CuIn5 (P4/mmm) was studied in DFT (r2SCAN), where its distance to the convex hull equals 92 meV per atom.
MgAl2SiN4 (I-42m) was studied in DFT (r2SCAN), where its differential Raman cross section per unit volume of the strongest line equals 7.7 ×10⁻⁹ per cm per sr and its total Raman scattering efficiency equals 41 ×10⁻⁹ per cm per sr.
Within HSE06 with spin–orbit coupling, the Ge/GaP0.625Sb0.375 heterojunction, coherently strained to (110)-oriented Ge is found to have a calculated energy gap of GaP0.625Sb0.375 of 1.361 eV.
Interstitial Ag in amorphous Zr2Al2O7 (mean over sites) was studied in hybrid DFT (HSE06) (remark: this method missed its lab check; a learned potential made the glass), where its vertical (Franck–Condon) +3 → +2 transition level above the VBM equals 3.25 eV, its vertical trap depth below the conduction band edge for q = +3 → +2 equals 2.04 eV, its vertical (Franck–Condon) +2 → +1 transition level above the VBM equals 1.99 eV, its vertical trap depth below the conduction band edge for q = +2 → +1 equals 3.28 eV, its vertical (Franck–Condon) 0 → +1 transition level above the VBM equals 2.74 eV and its vertical trap depth below the conduction band edge for q = 0 → +1 equals 2.59 eV.
Electrons in Sr5Ta4O15 (P-3c1) was studied in HSE06 with spin–orbit coupling, where its (PF/τ)_max (300 K, abs(S) ≥ 100 μV/K) equals 4.1 ×10¹⁰ W/(m K² s).
Zr2NbPt (P4/mmm) was studied in DFT (r2SCAN), where its EFG V_zz (Pt) equals -29.9 ×10²¹ V/m² and its EFG asymmetry parameter η at the Pt site equals 0.00.
Within r²SCAN+rVV10, Y6Au2TeSe3 (C2/m) is found to have an EFG V_zz (Au) of -26.4 ×10²¹ V/m², an EFG asymmetry parameter η at the Au site of 0.56, an unsigned quadrupole coupling constant (QCC) of Au of 350 MHz and a position of the highest-frequency peak in the gold NQR spectrum of 184 MHz.
N on Ge's site in 4H-Ge (P63/mmc) (site 4f at 1/3 2/3 0.16) was studied in hybrid DFT (HSE06) (remark: further charges may be stable), where its E(-1/+1) - E_VBM equals 0.23 eV and its E_CBM - E(-1/+1) equals 0.34 eV.
Ba6IrS2Br3 (C2/m) was studied in r²SCAN+rVV10, where its calculated band gap E_g equals 0.07 eV.
Within r²SCAN+rVV10 shifted to the HSE06 gap, C14H16O3 (P21/m) is found to have a constringence of 6.1.
Within r²SCAN with spin–orbit coupling, Cr3Mn (P4/mmm) is found to have an orbital moment μ_L of Mn for spins parallel to the c axis of 0.007 μ_B and a μ_orb of Mn (spins ∥ a) of 0.007 μ_B.
The point defect Sn_{As} in PtSi3As2 (P1) (site 1a at 0.44 0.69 0.31) was studied in hybrid DFT (HSE06), where its E(-1/0) - E_VBM equals 0.00 eV and its E_CBM - E(-1/0) equals 0.76 eV.